According to PBEsol+DMFT, CrCu5 (No. 12) has a largest screened d-shell local moment in the paramagnetic phase of 3.998 μB and a maximum instantaneous local moment of a d shell of 4.129 μB.
At the PBEsol+DMFT level, Co2AgAl (No. 123) (lattice parameters set to Co2CuAl values) shows a largest screened d-shell local moment in the paramagnetic phase of 0.555 μB, a maximum instantaneous local moment of a d shell of 1.448 μB and a quasiparticle mass enhancement 1/Z of 1.939.
According to PBEsol+DMFT, K2CuAuF6 (No. 139) has a largest screened d-shell local moment in the paramagnetic phase of 0.812 μB, a maximum instantaneous local moment of a d shell of 0.988 μB and a quasiparticle mass enhancement 1/Z of 5.351.
At the PBEsol+DMFT level, SrCoCuZn (No. 160) (lattice parameters set to SrPdCuZn values) shows a largest screened d-shell local moment in the paramagnetic phase of 0.670 μB, a maximum instantaneous local moment of a d shell of 1.429 μB and a quasiparticle mass enhancement 1/Z of 1.871.
At the PBEsol+DMFT level, WVSSe2Te (No. 156) (lattice parameters set to WMoSSe2Te values) shows a largest screened d-shell local moment in the paramagnetic phase of 0.612 μB, a maximum instantaneous local moment of a d shell of 1.880 μB and a quasiparticle mass enhancement 1/Z of 1.547.
At the PBEsol+DMFT level, PdCr2Te4 (No. 12) (lattice parameters set to PdTi2Te4 values) shows a largest screened d-shell local moment in the paramagnetic phase of 3.203 μB and a maximum instantaneous local moment of a d shell of 3.457 μB.
At the PBEsol+DMFT level, Ba2SrRuO6 (No. 225) shows a largest screened d-shell local moment in the paramagnetic phase of 1.485 μB, a maximum instantaneous local moment of a d shell of 2.128 μB and a quasiparticle mass enhancement 1/Z of 2.265.
According to PBEsol+DMFT, BaV3O8 (No. 12) has a largest screened d-shell local moment in the paramagnetic phase of 0.928 μB and a maximum instantaneous local moment of a d shell of 1.530 μB.
At the PBEsol+DMFT level, CuAsSe4 (No. 82) shows a largest screened d-shell local moment in the paramagnetic phase of 0.038 μB, a maximum instantaneous local moment of a d shell of 0.453 μB and a quasiparticle mass enhancement 1/Z of 1.006.
At the PBEsol+DMFT level, Ta3VC4 (No. 221) shows a largest screened d-shell local moment in the paramagnetic phase of 0.296 μB, a maximum instantaneous local moment of a d shell of 1.800 μB and a quasiparticle mass enhancement 1/Z of 1.191.
According to PBEsol+DMFT, Co6PtPd (No. 123) (+3.6% uniaxial strain parallel to [110]) has a largest screened d-shell local moment in the paramagnetic phase of 1.252 μB, a maximum instantaneous local moment of a d shell of 1.764 μB and a quasiparticle mass enhancement 1/Z of 2.986.
At the PBEsol+DMFT level, MnNi7 (No. 229) shows a largest screened d-shell local moment in the paramagnetic phase of 3.556 μB and a maximum instantaneous local moment of a d shell of 3.704 μB.
At the PBEsol+DMFT level, LuNb2Al4 (I4/mmm) shows a largest screened d-shell local moment in the paramagnetic phase of 0.050 μB, a maximum instantaneous local moment of a d shell of 1.752 μB and a quasiparticle mass enhancement 1/Z of 1.071.
According to PBEsol+DMFT, SrPd3Au2 (No. 191) has a largest screened d-shell local moment in the paramagnetic phase of 0.034 μB, a maximum instantaneous local moment of a d shell of 0.576 μB and a quasiparticle mass enhancement 1/Z of 1.039.
According to PBEsol+DMFT, MnAl (No. 123) (+3% uniaxial strain parallel to [110]) has a largest screened d-shell local moment in the paramagnetic phase of 2.250 μB and a maximum instantaneous local moment of a d shell of 2.748 μB.
At the PBEsol+DMFT level, Nb2MnFeIr2Al2 (No. 115) shows a largest screened d-shell local moment in the paramagnetic phase of 1.048 μB, a maximum instantaneous local moment of a d shell of 1.903 μB and a quasiparticle mass enhancement 1/Z of 2.513.
According to PBEsol+DMFT, Zr2Cr2AlC3 (No. 194) (lattice parameters set to Ti2Cr2AlC3 values) has a largest screened d-shell local moment in the paramagnetic phase of 0.421 μB, a maximum instantaneous local moment of a d shell of 1.917 μB and a quasiparticle mass enhancement 1/Z of 1.347.
At the PBEsol+DMFT level, Pb2NiWO6 (No. 12) shows a largest screened d-shell local moment in the paramagnetic phase of 1.863 μB and a maximum instantaneous local moment of a d shell of 1.906 μB.
According to PBEsol+DMFT, Li14MnCuO9 (P3) (+2% biaxial strain in the (0001) plane) has a largest screened d-shell local moment in the paramagnetic phase of 4.718 μB and a maximum instantaneous local moment of a d shell of 4.745 μB.
At the PBEsol+DMFT level, Zr6NiSe2 (No. 189) shows a largest screened d-shell local moment in the paramagnetic phase of 0.061 μB, a maximum instantaneous local moment of a d shell of 1.075 μB and a quasiparticle mass enhancement 1/Z of 1.037.
According to PBEsol+DMFT, WCr4 (No. 87) has a largest screened d-shell local moment in the paramagnetic phase of 0.117 μB, a maximum instantaneous local moment of a d shell of 1.922 μB and a quasiparticle mass enhancement 1/Z of 1.222.
According to PBEsol+DMFT, LaNiO6Cl (P312) (remark: not the ground state) has a largest screened d-shell local moment in the paramagnetic phase of 1.843 μB and a maximum instantaneous local moment of a d shell of 1.895 μB.
According to PBEsol+DMFT, CrTi2SiC4 (P3m1) (on the lattice of WTi2SiC4) has a largest screened d-shell local moment in the paramagnetic phase of 1.673 μB and a maximum instantaneous local moment of a d shell of 2.393 μB.
At the PBEsol+DMFT level, Zr3VC3N (R3m) shows a largest screened d-shell local moment in the paramagnetic phase of 0.161 μB, a maximum instantaneous local moment of a d shell of 1.762 μB and a quasiparticle mass enhancement 1/Z of 1.166.
According to PBEsol+DMFT, Fe2Pt3Ni2 (Cm) (-3% biaxial strain in the (010) plane) has a largest screened d-shell local moment in the paramagnetic phase of 2.558 μB and a maximum instantaneous local moment of a d shell of 2.780 μB.
At the PBEsol+DMFT level, SbNiO3 (No. 62) (remark: not the ground state) shows a largest screened d-shell local moment in the paramagnetic phase of 1.845 μB and a maximum instantaneous local moment of a d shell of 1.892 μB.
According to PBEsol+DMFT, Cs2MnF4 (No. 139) (remark: not the ground state) has a largest screened d-shell local moment in the paramagnetic phase of 4.918 μB and a maximum instantaneous local moment of a d shell of 4.926 μB.
At the PBEsol+DMFT level, Ti2Co3Zn (P-3m1) shows a largest screened d-shell local moment in the paramagnetic phase of 0.351 μB, a maximum instantaneous local moment of a d shell of 1.626 μB and a quasiparticle mass enhancement 1/Z of 1.493.
According to PBEsol+DMFT, Sc3RhGaAl2SnGe (No. 46) has a largest screened d-shell local moment in the paramagnetic phase of 0.018 μB, a maximum instantaneous local moment of a d shell of 1.154 μB and a quasiparticle mass enhancement 1/Z of 1.009.
At the PBEsol+DMFT level, HfTiCoIn (No. 99) shows a largest screened d-shell local moment in the paramagnetic phase of 0.434 μB, a maximum instantaneous local moment of a d shell of 1.648 μB and a quasiparticle mass enhancement 1/Z of 1.368.
According to PBEsol+DMFT, LaMn7O12 (No. 204) (at a pressure of 4 GPa) has a largest screened d-shell local moment in the paramagnetic phase of 3.955 μB and a maximum instantaneous local moment of a d shell of 4.032 μB.
According to PBEsol+DMFT, TaCo5Zn4 (No. 123) has a largest screened d-shell local moment in the paramagnetic phase of 0.576 μB, a maximum instantaneous local moment of a d shell of 1.435 μB and a quasiparticle mass enhancement 1/Z of 1.855.